DFT results

| compound | symmetry | method | undoped conductivity over relaxation time (900 K) [×10¹⁸ per Ω m s] |
|---|---|---|---|
| SrBiBS4 | C2/m, No. 12 | r²SCAN+SOC | 0.00043 |